First-principles data

Crystal, Symmetry, Theory, Result
Li2AgGaSiS5, P21, DFT-HSE06, calculated minimum vertical gap between the valence and conduction bands 3.62 eV; calculated density 3.11 g/cc; decomposition energy (negative if stable) -6 meV atom⁻¹
AgMgZnAlO4, Pc, DFT-HSE06, calculated minimum vertical gap between the valence and conduction bands 2.86 eV; calculated SOC-corrected band gap 2.56 eV
Mg5SeS4, I4/mmm, HSE06+D3, calculated minimum vertical gap between the valence and conduction bands 3.78 eV; calculated SOC-corrected band gap 3.55 eV; calculated density 3.16 g/cc; decomposition energy (negative if stable) 12 meV atom⁻¹
Sb2SiO5, Cmc21, DFT-HSE06, calculated minimum vertical gap between the valence and conduction bands 4.43 eV; calculated density 5.25 g/cc
Sn2Ge2O7, P-1, DFT-HSE06, calculated minimum vertical gap between the valence and conduction bands 3.11 eV; calculated SOC-corrected band gap 3.08 eV
Ti3Sn7O20, Cmmm, DFT-HSE06, calculated minimum vertical gap between the valence and conduction bands 3.70 eV; calculated SOC-corrected band gap 3.70 eV
Cu2OCl2, Fddd, DFT-HSE06, calculated minimum vertical gap between the valence and conduction bands 3.14 eV
CsBa7Bi3Se3, R3, DFT-HSE06, calculated minimum vertical gap between the valence and conduction bands 1.52 eV; calculated SOC-corrected band gap 1.08 eV
ZnGeMoO6, P42nm, DFT-HSE06, calculated minimum vertical gap between the valence and conduction bands 2.89 eV; calculated SOC-corrected band gap 2.89 eV; calculated density 5.87 g/cc; decomposition energy (negative if stable) 140 meV atom⁻¹
Rb6Sn2O3Br4, P-3m1, DFT-HSE06, calculated minimum vertical gap between the valence and conduction bands 3.43 eV; calculated SOC-corrected band gap 3.39 eV
Li3Ga3N4, R3m, DFT-HSE06, calculated minimum vertical gap between the valence and conduction bands 2.92 eV; calculated density 4.74 g/cc
Ga16V2O29, P321, DFT-HSE06, calculated minimum vertical gap between the valence and conduction bands 4.77 eV; calculated SOC-corrected band gap 4.77 eV